DFT (LDA) gives W2P3 (space group P63/mmc) (remark: without LO-TO splitting) a highest optical phonon frequency at Γ of 416 cm^-1.
BEEF-vdW gives HfSnO4 (space group Cmmm) (-0.75% biaxial strain in the (100) plane) an average volume per atom of 12.6 Å³/atom.
DD-r2SCANH predicts that Ba4B2O6BrCl (space group P3m1) has a theoretical minimum direct band gap of 6.447 eV.
DFT (PBEsol) gives VMnGa (space group I4mm, tetragonal) (-0.75% uniaxial strain along [001]) a lowest optical phonon frequency at Γ (imaginary shown as negative) of 186.6 cm^-1.
PET-OMAD-S (machine-learned potential) predicts that Pd7Zn (space group Fm-3m, cubic) has an average volume per atom of 14.4 Å³/atom.
PBEsol+SOC predicts that Hf5Cu (space group P4/mmm, tetragonal) has a density of states within about 0.2 eV of the Fermi energy of 1.140 states/eV per atom.
DFT (PBEsol) gives ZrPtPdMg (space group F-43m, cubic) a bulk modulus K of 150 GPa.
MACE-MPA-0 (machine-learned potential) predicts that Sc2InS (space group R3m, rhombohedral) has a G_VRH of 37.16 GPa, a modulus of elasticity (Hill average) of 94.03 GPa, a C11 of 108.1 GPa, a C12 of 44.88 GPa, a C13 of 43.80 GPa and a C33 of 119.9 GPa.
PET-OMat-S (machine-learned potential) gives PtIn4 (space group Pm-3m, cubic) a G_VRH of 8.97 GPa, a modulus of elasticity (Hill average) of 25.30 GPa, a C11 of 96.59 GPa, a C12 of 21.75 GPa, a C44 of 1.34 GPa and a polycrystalline Poisson's ratio ν (Hill average) of 0.410.
r2SCAN+D3(BJ)-ATM predicts that monoclinic AlNbO4 (space group C2/m) (-1% biaxial strain in the (001) plane) has a theoretical minimum direct band gap of 4.283 eV.
DFT (PBEsol) predicts that In2PAs (space group R-3m, rhombohedral) has an average volume per atom of 27.0 Å³/atom.
hybrid DFT (HSE06) predicts that FrNa2AsS4 (space group I-42m, tetragonal) (+0.75% biaxial strain in the (100) plane) has a theoretical minimum direct band gap of 3.343 eV.